Calculated properties

Crystal  System  Theory  Remark  Electric quadrupole interaction constant C_Q(⁶⁷Zn) [MHz]  EFG tensor asymmetry
amorphous InGaZnO4  Zn atom (bonded to 4 O; 2.69 Å from the defect) at interstitial H (charge +1; as a hydroxyl; nearest metals Ga at 2.3 Å, In at 2.6 Å, Ga at 2.6 Å, Zn at 2.7 Å and Ga at 2.9 Å)  r2SCAN meta-GGA  such values missed their lab check; a learned potential made the glass; the sign means little, as η is near 1  21.0  0.96